First-principles data

Crystal & Space group & Case & Theory & Remark & Result \\
\hline
NbW & Cmme & - & PET-OMAD-S (machine-learned potential) & - & G$_H$ 69.18 GPa; E$_{Hill}$ 187.0 GPa; Voigt-Reuss-Hill Poisson ratio ν$_{VRH}$ 0.352; longitudinal acoustic velocity (polycrystalline average) 4.668 km/s; polycrystalline transverse sound velocity 2.233 km/s; elastic Debye temperature θ$_D$ 293.3 K \\
MgSn2HgTe4 & P2/m & - & r²SCAN & - & bulk modulus B$_0$ 46 GPa \\
orthorhombic Ga$_2$RhIn$_3$ & Immm, orthorhombic & on the lattice of Mg3RhGa2 & r²SCAN & - & density of electronic states g(E) within roughly 0.2 eV on either side of the Fermi level 0.405 states/eV per atom \\
Ni3Si & Pm-3m & +2% uniaxial strain along [110] & GFN1-xTB (tight binding) & - & total energy per atom referenced to zero strain 0.979 meV/atom; σ$_{uniaxial}$ (tensile > 0) 0.744 GPa \\
tetragonal Ir$_2$FeMn & I-4m2, tetragonal & - & HSE & - & net magnetic moment μ 1.69 μ_B/atom \\
rhombohedral RbClF$_2$ & R-3m, rhombohedral & - & r²SCAN & - & atomic volume 25.9 Å³/atom \\
orthorhombic Al$_3$PtMoTi & Amm2, orthorhombic & - & PET-OMat-S (machine-learned potential) & without LO-TO splitting & highest phonon wavenumber at q = 0 (without LO–TO splitting) 358 cm^-1 \\
CrB-type NiB & - & - & HISS & without LO-TO splitting & highest phonon wavenumber at q = 0 (without LO–TO splitting) 818 cm^-1 \\
Sr3Mg3N2Sb2 & Fmmm & - & GGA-PBEsol & - & bulk modulus B$_0$ 62 GPa \\
monoclinic Pt$_6$Co$_2$FeHf$_3$ & C2/m, monoclinic & - & HISS & - & net magnetic moment μ 0.50 μ_B/atom \\
NbMoSi4C6 & P3m1 & - & HSE & - & computed bandgap 0.00 eV \\
L10 MnIr & - & +1.5% uniaxial strain along [001] & SCAN & - & net magnetic moment μ 0.00 μ_B/atom \\
tetragonal Li$_2$RbCsS$_2$ & P4mm, tetragonal & - & GGA-PBEsol & - & bulk modulus B$_0$ 23 GPa \\
tetragonal Ir$_2$SrSi$_2$ & I4/mmm, tetragonal & - & HSE03 & - & stiffness matrix element C33 141.0 GPa; stiffness matrix element C44 97.36 GPa; Voigt-Reuss-Hill Poisson ratio ν$_{VRH}$ 0.181; longitudinal acoustic velocity (polycrystalline average) 5.033 km/s; polycrystalline transverse sound velocity 3.140 km/s; elastic Debye temperature θ$_D$ 395.6 K \\
tetragonal PdPtSi$_4$ & P4/mmm, tetragonal & at 10 GPa & OFR2 & - & atomic volume 15.0 Å³/atom \\
trigonal Mo$_3$TiS$_2$Se$_6$ & P3m1, trigonal & -4.5% biaxial strain in the (0001) plane, other dimensions held & GFN1-xTB (tight binding) & doubtful: it relaxed to a cell whose proportions differ from the given one's by over 8% & computed bandgap 0.27 eV \\